Calculated properties

According to r²SCAN, Ba6ZrO8 (Fm-3m) has a bulk modulus of 80 GPa.